First-principles data

TiPd$_{5}$Au$_{2}$ (I4/mmm), 197Au Mössbauer resonance | r2SCAN | ΔE$_{Q}$(Au): 0.38 mm/s | principal EFG component V$_{zz}$ at the Au site: 3.57 ×10²¹ V/m² | EFG asymmetry parameter η at the Au site: 0.00
BaIrB (P4/nmm), 193Ir Mössbauer spectrum | r²SCAN+rVV10 | ΔE$_{Q}$(Ir): 5.33 mm/s | principal EFG component V$_{zz}$ at the Ir site: 34.6 ×10²¹ V/m² | EFG asymmetry parameter η at the Ir site: 0.00
Sc$_{3}$Ir$_{2}$ (P$\bar{3}$m1), 193Ir Mössbauer resonance | r2SCAN | ΔE$_{Q}$(Ir): -1.48 mm/s | principal EFG component V$_{zz}$ at the Ir site: -9.58 ×10²¹ V/m² | EFG asymmetry parameter η at the Ir site: 0.00
BaAu$_{2}$SbSe$_{4}$ (I222), 197Au Mössbauer resonance | r²SCAN+rVV10 | ΔE$_{Q}$(Au): -4.17 mm/s | principal EFG component V$_{zz}$ at the Au site: -39.2 ×10²¹ V/m² | EFG asymmetry parameter η at the Au site: 0.12
IrBi2 (P21/c), 193Ir nuclear gamma resonance (NGR) spectrum | r²SCAN+rVV10 | ΔE$_{Q}$(Ir): 1.81 mm/s | principal EFG component V$_{zz}$ at the Ir site: 11.3 ×10²¹ V/m² | EFG asymmetry parameter η at the Ir site: 0.49
Ir2CrGa (P4/mmm), 193Ir Mössbauer spectrum | r2SCAN | ΔE$_{Q}$(Ir): 2.62 mm/s | principal EFG component V$_{zz}$ at the Ir site: 17.0 ×10²¹ V/m² | EFG asymmetry parameter η at the Ir site: 0.00
Y2Au2Sn (P4/mbm), 197Au Mössbauer spectrum | r2SCAN | ΔE$_{Q}$(Au): -1.43 mm/s | principal EFG component V$_{zz}$ at the Au site: -13.0 ×10²¹ V/m² | EFG asymmetry parameter η at the Au site: 0.45
Sr$_{2}$AuZn$_{3}$Ge$_{4}$ (P$\bar{4}$m2), 197Au Mössbauer resonance | r2SCAN | ΔE$_{Q}$(Au): -0.75 mm/s | principal EFG component V$_{zz}$ at the Au site: -7.03 ×10²¹ V/m² | EFG asymmetry parameter η at the Au site: 0.00
BaCa$_{3}$Ir (P6$_{3}$/mmc), 193Ir Mössbauer resonance | r2SCAN | ΔE$_{Q}$(Ir): -3.22 mm/s | principal EFG component V$_{zz}$ at the Ir site: -20.9 ×10²¹ V/m² | EFG asymmetry parameter η at the Ir site: 0.00
Sc$_{5}$Mg$_{4}$Au (P4/mmm), 197Au Mössbauer resonance | r2SCAN | ΔE$_{Q}$(Au): -1.50 mm/s | principal EFG component V$_{zz}$ at the Au site: -14.1 ×10²¹ V/m² | EFG asymmetry parameter η at the Au site: 0.00
SrAu(SeO$_{3}$)$_{2}$ (C2/c), 197Au Mössbauer resonance | r2SCAN | ΔE$_{Q}$(Au): 2.38 mm/s | principal EFG component V$_{zz}$ at the Au site: 21.9 ×10²¹ V/m² | EFG asymmetry parameter η at the Au site: 0.39
BaNiIrCu (R3m), 193Ir Mössbauer resonance | r2SCAN | ΔE$_{Q}$(Ir): 1.37 mm/s | principal EFG component V$_{zz}$ at the Ir site: 8.85 ×10²¹ V/m² | EFG asymmetry parameter η at the Ir site: 0.00
Ba2NiAu6Ge (R-3m), 197Au Mössbauer spectrum | r2SCAN | ΔE$_{Q}$(Au): -3.12 mm/s | principal EFG component V$_{zz}$ at the Au site: -29.3 ×10²¹ V/m² | EFG asymmetry parameter η at the Au site: 0.12
VPd$_{6}$Au (P4/mmm), 197Au Mössbauer resonance | r2SCAN | ΔE$_{Q}$(Au): 0.41 mm/s | principal EFG component V$_{zz}$ at the Au site: 3.90 ×10²¹ V/m² | EFG asymmetry parameter η at the Au site: 0.00
AuSnIrS$_{3}$ (Cmcm), 193Ir Mössbauer resonance | r2SCAN | ΔE$_{Q}$(Ir): -1.71 mm/s | principal EFG component V$_{zz}$ at the Ir site: -9.70 ×10²¹ V/m² | EFG asymmetry parameter η at the Ir site: 0.96
Sr$_{3}$IrSn$_{3}$ (C2/m), 193Ir Mössbauer resonance | r2SCAN | ΔE$_{Q}$(Ir): 2.44 mm/s | principal EFG component V$_{zz}$ at the Ir site: 15.7 ×10²¹ V/m² | EFG asymmetry parameter η at the Ir site: 0.23
Nb$_{2}$CoAu (P4/mmm), 197Au Mössbauer resonance | r2SCAN | ΔE$_{Q}$(Au): -2.44 mm/s | principal EFG component V$_{zz}$ at the Au site: -23.0 ×10²¹ V/m² | EFG asymmetry parameter η at the Au site: 0.00
LaTi$_{2}$Ir$_{2}$ (I4/mmm), 193Ir Mössbauer resonance | r2SCAN | ΔE$_{Q}$(Ir): -3.88 mm/s | principal EFG component V$_{zz}$ at the Ir site: -25.2 ×10²¹ V/m² | EFG asymmetry parameter η at the Ir site: 0.00
La$_{6}$AuS$_{5}$ (C2/m), 197Au Mössbauer resonance | r²SCAN+rVV10 | ΔE$_{Q}$(Au): -0.23 mm/s
SrCaAu$_{2}$Ge$_{2}$ (P$\bar{3}$m1), 197Au Mössbauer resonance | r2SCAN | ΔE$_{Q}$(Au): 3.54 mm/s | principal EFG component V$_{zz}$ at the Au site: 33.4 ×10²¹ V/m² | EFG asymmetry parameter η at the Au site: 0.00
SrAu4In (F-43m), 197Au Mössbauer spectrum | r2SCAN | ΔE$_{Q}$(Au): -2.44 mm/s | principal EFG component V$_{zz}$ at the Au site: -23.0 ×10²¹ V/m² | EFG asymmetry parameter η at the Au site: 0.00
YSc$_{2}$Au (Cmcm), 197Au Mössbauer resonance | r2SCAN | ΔE$_{Q}$(Au): 4.01 mm/s | principal EFG component V$_{zz}$ at the Au site: 37.8 ×10²¹ V/m² | EFG asymmetry parameter η at the Au site: 0.04
ScHfNiIr (F$\bar{4}$3m), 193Ir Mössbauer resonance | r2SCAN | ΔE$_{Q}$(Ir): 0.03 mm/s
BiHfIrO$_{6}$ (P$\bar{3}$1c), 193Ir Mössbauer resonance | r2SCAN | ΔE$_{Q}$(Ir): 1.30 mm/s | principal EFG component V$_{zz}$ at the Ir site: 8.40 ×10²¹ V/m² | EFG asymmetry parameter η at the Ir site: 0.00
Sr$_{2}$PtAu (P2$_{1}$/m), 197Au Mössbauer resonance | r2SCAN | ΔE$_{Q}$(Au): 2.05 mm/s | principal EFG component V$_{zz}$ at the Au site: 18.3 ×10²¹ V/m² | EFG asymmetry parameter η at the Au site: 0.58
NbAuB (Cmcm), 197Au Mössbauer spectrum | r2SCAN | ΔE$_{Q}$(Au): -0.33 mm/s | principal EFG component V$_{zz}$ at the Au site: -3.00 ×10²¹ V/m² | EFG asymmetry parameter η at the Au site: 0.41
Ta8Ir (I4/mmm), 193Ir Mössbauer spectrum | r2SCAN | ΔE$_{Q}$(Ir): 4.42 mm/s | principal EFG component V$_{zz}$ at the Ir site: 28.7 ×10²¹ V/m² | EFG asymmetry parameter η at the Ir site: 0.00
CuIrF$_{6}$ (C2/c), 193Ir Mössbauer resonance | r2SCAN | ΔE$_{Q}$(Ir): -4.83 mm/s | principal EFG component V$_{zz}$ at the Ir site: -31.1 ×10²¹ V/m² | EFG asymmetry parameter η at the Ir site: 0.19
BaAuAl$_{2}$Si (I4mm), 197Au Mössbauer resonance | r2SCAN | ΔE$_{Q}$(Au): -0.46 mm/s | principal EFG component V$_{zz}$ at the Au site: -4.29 ×10²¹ V/m² | EFG asymmetry parameter η at the Au site: 0.00
La$_{8}$Rh$_{2}$IrPt (P2/m), 193Ir Mössbauer resonance | r2SCAN | ΔE$_{Q}$(Ir): -4.32 mm/s | principal EFG component V$_{zz}$ at the Ir site: -27.4 ×10²¹ V/m² | EFG asymmetry parameter η at the Ir site: 0.35
Sc$_{2}$ZrIr$_{2}$ (P$\bar{3}$m1), 193Ir Mössbauer resonance | r2SCAN | ΔE$_{Q}$(Ir): -1.33 mm/s | principal EFG component V$_{zz}$ at the Ir site: -8.63 ×10²¹ V/m² | EFG asymmetry parameter η at the Ir site: 0.00
Y4Rh3Ir (P4/mmm), 193Ir Mössbauer spectrum | r2SCAN | ΔE$_{Q}$(Ir): 0.10 mm/s